Relaxed structures from a DFT study of C on N's site next to a vacancy of B in BN (F-43m)

They can include metastable forms, forms that only their symmetry keeps from distorting, and reference structures, such as a clean host or a free molecule. Many lattices were held, and may come from another functional. Learned potentials proposed many of the starting structures, and made any amorphous part.

A supercell with the defect (107 B, 1 C and 107 N atoms, net moment 2 μB), relaxed in HSE06:
215
Lattice="0 10.8294 0 -10.8294 0 0 0 0 10.8294" pbc="T T T"
B -7.217 0.004 0.002
B -3.61 0.002 0.002
B 0.001 0.007 0.01
B -9.024 1.807 0.001
B -5.415 1.807 0
B -1.806 1.805 0.002
B -3.612 3.61 0
B -0.003 3.607 0.002
B -1.809 5.412 0.002
B -3.612 7.219 0.001
B -0.004 7.228 0.001
B -9.033 9.028 0
B -5.412 9.027 0.001
B -1.812 9.024 0.01
N -9.927 0.908 0.908
N -6.316 0.906 0.904
N -2.708 0.903 0.904
N -8.122 2.709 0.902
N -4.513 2.708 0.903
N -0.904 2.706 0.905
N -9.931 4.508 0.907
N -6.319 4.514 0.9
N -2.71 4.511 0.904
N -8.126 6.321 0.897
N -4.514 6.317 0.902
N -0.912 6.313 0.912
N -9.929 8.124 0.903
N -6.313 8.126 0.907
N -2.713 8.122 0.908
N -8.118 9.936 0.912
N -4.511 9.929 0.905
N -0.905 9.929 0.908
B -9.025 0.004 1.809
B -5.414 0.002 1.806
B -1.805 0.001 1.808
B -7.219 1.807 1.804
B -3.61 1.805 1.806
B 0 1.806 1.808
B -9.023 3.609 1.805
B -5.416 3.611 1.804
B -1.806 3.609 1.806
B -7.222 5.417 1.801
B -3.612 5.414 1.804
B -0.003 5.413 1.807
B -9.026 7.221 1.802
B -5.414 7.219 1.805
B -1.809 7.22 1.809
B -7.218 9.027 1.807
B -3.611 9.025 1.808
B -0.001 9.025 1.807
N -8.12 0.905 2.708
N -4.511 0.903 2.708
N -0.903 0.902 2.709
N -9.927 2.707 2.708
N -6.317 2.708 2.706
N -2.708 2.707 2.708
N -8.122 4.513 2.705
N -4.513 4.512 2.706
N -0.904 4.51 2.708
N -9.927 6.317 2.707
N -6.318 6.317 2.705
N -2.71 6.315 2.709
N -8.122 8.123 2.707
N -4.511 8.122 2.708
N -0.903 8.122 2.709
N -9.927 9.928 2.709
N -6.315 9.929 2.708
N -2.707 9.927 2.71
B -7.217 0.002 3.609
B -3.609 0 3.611
B 0.001 0 3.611
B -9.023 1.805 3.609
B -5.414 1.805 3.609
B -1.805 1.804 3.611
B -7.219 3.61 3.607
B -3.61 3.609 3.609
B 0 3.607 3.608
B -9.024 5.414 3.607
B -5.415 5.414 3.607
B -1.806 5.412 3.609
B -7.218 7.219 3.607
B -3.61 7.218 3.609
B 0 7.218 3.61
B -9.023 9.024 3.61
B -5.412 9.025 3.608
B -1.805 9.024 3.611
N -9.926 0.902 4.512
N -6.315 0.903 4.511
N -2.706 0.901 4.513
N -8.12 2.706 4.509
N -4.511 2.707 4.511
N -0.903 2.705 4.512
N -9.927 4.506 4.507
N -6.316 4.511 4.509
N -2.708 4.51 4.511
N -8.12 6.316 4.51
N -4.511 6.315 4.51
N -0.903 6.314 4.51
N -9.926 8.121 4.513
N -6.311 8.122 4.506
N -2.707 8.121 4.512
N -8.118 9.928 4.51
N -4.51 9.927 4.512
N -0.901 9.926 4.513
B -9.017 0.003 5.412
B -5.411 0 5.414
B -7.217 1.805 5.413
B -3.609 1.804 5.415
B 0.001 1.804 5.415
B -9.025 3.605 5.41
B -5.414 3.609 5.413
B -1.805 3.606 5.414
B -7.217 5.412 5.411
B -3.61 5.412 5.413
B 0.001 5.405 5.407
B -9.022 7.217 5.415
B -5.41 7.22 5.41
B -1.807 7.212 5.412
B -10.827 9.022 5.414
B -7.21 9.024 5.407
B -3.609 9.024 5.415
B -1.804 10.828 5.416
N -8.118 0.904 6.316
N -4.51 0.902 6.317
N -0.901 0.901 6.318
N -9.927 2.705 6.316
N -6.315 2.706 6.315
N -2.707 2.705 6.317
N -8.118 4.503 6.308
N -4.511 4.51 6.315
N -0.905 4.507 6.315
N -9.929 6.297 6.302
N -6.308 6.314 6.308
N -2.709 6.314 6.316
N -8.102 8.124 6.302
N -4.51 8.122 6.316
N -0.906 8.122 6.313
N -9.927 9.931 6.312
N -6.312 9.929 6.315
N -2.706 9.926 6.318
B -10.827 0.001 7.221
B -7.21 0.007 7.22
B -3.609 0 7.22
B -9.023 1.805 7.219
B -5.412 1.806 7.219
B -1.805 1.804 7.22
B -7.218 3.608 7.217
B -3.611 3.607 7.219
B -0.001 3.608 7.218
B -9.033 5.414 7.216
B -5.413 5.413 7.217
B -1.812 5.405 7.22
B -7.219 7.228 7.216
B -3.609 7.218 7.219
B -0.006 7.165 7.214
B -8.97 9.031 7.213
B -5.413 9.025 7.218
B -1.805 9.022 7.222
N -8.059 6.254 8.041
C -10.021 8.217 8.027
N -9.926 0.901 8.123
N -6.311 0.908 8.122
N -2.707 0.902 8.123
N -8.122 2.708 8.121
N -4.511 2.707 8.121
N -0.903 2.705 8.122
N -9.929 4.511 8.12
N -6.313 4.508 8.118
N -2.713 4.506 8.122
N -4.513 6.317 8.121
N -0.917 6.297 8.12
N -6.316 8.124 8.12
N -2.706 8.121 8.123
N -8.102 9.942 8.12
N -4.51 9.928 8.122
N -0.906 9.931 8.122
B -9.022 0 9.027
B -5.41 0.004 9.024
B -1.808 0.003 9.032
B -7.218 1.807 9.024
B -3.61 1.805 9.026
B 0 1.805 9.026
B -9.026 3.613 9.023
B -5.414 3.61 9.025
B -1.809 3.605 9.024
B -7.229 5.424 9.025
B -3.612 5.414 9.024
B -0.004 5.413 9.016
B -5.418 7.221 9.023
B -1.804 7.217 9.027
B -7.219 9.028 9.016
B -3.609 9.024 9.026
B -0.006 9.03 9.079
N -8.12 0.905 9.928
N -4.511 0.905 9.928
N -0.903 0.904 9.93
N -9.927 2.708 9.927
N -6.318 2.71 9.927
N -2.71 2.706 9.928
N -8.126 4.517 9.923
N -4.514 4.513 9.927
N -0.912 4.503 9.931
N -6.322 6.321 9.923
N -2.71 6.316 9.928
N -4.513 8.123 9.927
N -0.917 8.123 9.947
N -9.928 9.942 9.947
N -6.308 9.936 9.93
N -2.709 9.928 9.93
N -10.009 6.253 9.991
N -8.059 8.203 9.99
B -7.222 3.614 10.827
B -9.024 5.424 10.82
B -5.419 5.417 10.827
B -7.229 7.219 10.82

A supercell with the defect (107 B, 1 C and 107 N atoms), relaxed in HSE06:
215
Lattice="0 10.8294 0 -10.8294 0 0 0 0 10.8294" pbc="T T T"
B -10.828 0.006 0.009
B -7.215 0.006 0.001
B -3.609 0.002 0.001
B -9.023 1.807 0
B -1.807 1.803 0.001
B -3.614 3.61 -0.001
B -0.004 3.602 0.003
B -9.019 5.409 0.001
B -1.813 5.41 0.003
B -3.612 7.219 0
B -0.013 7.23 0.011
B -9.034 9.032 0.004
B -5.409 9.028 0.001
B -1.811 9.024 0.009
N -9.926 0.907 0.908
N -6.315 0.906 0.903
N -2.707 0.902 0.904
N -8.121 2.709 0.901
N -4.513 2.708 0.902
N -0.905 2.704 0.905
N -9.933 4.501 0.912
N -6.319 4.514 0.899
N -2.712 4.509 0.904
N -8.126 6.32 0.897
N -4.514 6.317 0.901
N -0.914 6.31 0.915
N -9.928 8.122 0.903
N -6.309 8.127 0.909
N -2.712 8.122 0.908
N -8.116 9.936 0.912
N -4.509 9.929 0.904
N -0.904 9.928 0.907
B -9.025 0.006 1.81
B -5.412 0.002 1.805
B -1.805 0 1.808
B -7.218 1.808 1.804
B -3.61 1.805 1.805
B 0 1.805 1.808
B -9.022 3.605 1.808
B -5.416 3.611 1.803
B -1.807 3.607 1.806
B -7.22 5.415 1.802
B -3.613 5.413 1.804
B -0.003 5.41 1.812
B -9.024 7.219 1.803
B -5.412 7.218 1.806
B -1.812 7.221 1.812
B -7.215 9.027 1.809
B -3.61 9.025 1.808
B -0.001 9.026 1.808
N -8.119 0.905 2.708
N -4.511 0.903 2.707
N -0.902 0.902 2.709
N -9.927 2.705 2.709
N -6.316 2.708 2.706
N -2.708 2.706 2.708
N -8.121 4.512 2.705
N -4.513 4.511 2.706
N -0.905 4.508 2.709
N -9.927 6.316 2.706
N -6.317 6.317 2.704
N -2.71 6.315 2.709
N -8.121 8.122 2.705
N -4.51 8.122 2.708
N -0.903 8.122 2.709
N -9.926 9.928 2.708
N -6.313 9.929 2.708
N -2.707 9.927 2.709
B -7.216 0.002 3.609
B -3.608 0 3.611
B 0.001 0 3.61
B -9.022 1.806 3.61
B -5.413 1.806 3.609
B -1.804 1.803 3.611
B -7.218 3.61 3.609
B -3.61 3.609 3.609
B 0.001 3.606 3.61
B -9.023 5.413 3.609
B -5.415 5.413 3.609
B -1.807 5.411 3.61
B -7.217 7.219 3.608
B -3.611 7.218 3.61
B 0 7.218 3.61
B -9.022 9.025 3.609
B -5.411 9.024 3.609
B -1.805 9.024 3.611
N -9.925 0.903 4.511
N -6.314 0.903 4.511
N -2.706 0.901 4.513
N -8.12 2.707 4.51
N -4.511 2.706 4.511
N -0.902 2.704 4.512
N -9.927 4.506 4.506
N -6.315 4.511 4.509
N -2.708 4.509 4.511
N -8.12 6.316 4.508
N -4.511 6.315 4.509
N -0.904 6.313 4.509
N -9.926 8.121 4.51
N -6.31 8.122 4.505
N -2.707 8.121 4.511
N -8.117 9.929 4.508
N -4.509 9.927 4.512
N -0.902 9.927 4.512
B -9.016 0.004 5.409
B -5.411 0 5.414
B -10.827 1.804 5.415
B -7.216 1.807 5.413
B -3.608 1.804 5.415
B -9.022 3.609 5.413
B -5.414 3.61 5.413
B -1.805 3.606 5.414
B -10.827 5.405 5.407
B -7.218 5.414 5.415
B -3.611 5.412 5.413
B -9.021 7.218 5.413
B -5.413 7.218 5.413
B -1.808 7.212 5.41
B -10.827 9.023 5.41
B -7.209 9.023 5.407
B -3.609 9.023 5.415
B -1.803 10.828 5.415
N -8.118 0.905 6.315
N -4.509 0.902 6.316
N -0.901 0.901 6.317
N -9.926 2.706 6.316
N -6.315 2.707 6.315
N -2.707 2.705 6.317
N -8.12 4.506 6.31
N -4.512 4.51 6.315
N -0.904 4.506 6.314
N -9.929 6.297 6.297
N -6.31 6.316 6.309
N -2.709 6.313 6.316
N -8.102 8.125 6.296
N -4.51 8.121 6.316
N -0.907 8.122 6.308
N -9.926 9.935 6.306
N -6.311 9.929 6.314
N -2.705 9.925 6.318
B -10.824 0 7.219
B -7.209 0.007 7.218
B -9.022 1.806 7.219
B -5.412 1.808 7.218
B -1.804 1.803 7.219
B -10.828 3.609 7.218
B -7.219 3.614 7.217
B -3.612 3.607 7.218
B -9.021 5.433 7.228
B -5.418 5.415 7.217
B -1.811 5.404 7.218
B -7.235 7.217 7.227
B -3.61 7.217 7.219
B -0.003 7.165 7.204
B -8.97 9.032 7.201
B -5.413 9.024 7.218
B -1.803 9.02 7.219
B -3.608 10.828 7.219
C -10.013 8.213 8.009
N -9.924 0.9 8.122
N -6.31 0.909 8.121
N -2.705 0.9 8.122
N -8.122 2.709 8.122
N -4.512 2.707 8.121
N -0.903 2.704 8.122
N -9.929 4.512 8.122
N -6.318 4.514 8.119
N -2.713 4.506 8.121
N -8.103 6.302 8.073
N -4.513 6.317 8.121
N -0.915 6.297 8.12
N -6.315 8.125 8.12
N -2.704 8.12 8.123
N -8.101 9.941 8.119
N -4.509 9.928 8.121
N -0.899 9.924 8.119
B -9.019 -0.001 9.024
B -5.408 0.006 9.022
B -1.804 0 9.031
B -7.218 1.809 9.023
B -3.61 1.805 9.024
B 0.001 1.803 9.024
B -9.027 3.614 9.022
B -5.419 3.615 9.022
B -1.812 3.602 9.022
B -7.25 5.447 9.013
B -3.614 5.414 9.023
B -0.011 5.401 9.011
B -5.419 7.222 9.022
B -1.804 7.215 9.025
B -7.21 9.032 9.011
B -3.608 9.024 9.024
B -10.824 9.021 9.081
N -8.119 0.904 9.928
N -4.51 0.905 9.928
N -0.902 0.902 9.929
N -9.928 2.706 9.927
N -6.318 2.711 9.926
N -2.71 2.705 9.928
N -8.129 4.518 9.924
N -4.515 4.513 9.926
N -0.916 4.497 9.932
N -6.322 6.323 9.923
N -2.709 6.315 9.928
N -4.511 8.123 9.927
N -0.914 8.12 9.947
N -9.925 9.939 9.947
N -6.304 9.939 9.931
N -2.707 9.927 9.929
N -10.04 6.215 10.025
N -8.035 8.22 10.007
B -5.415 1.809 10.828
B -7.222 3.615 10.824
B -5.42 5.417 10.824
B -7.22 7.216 10.823
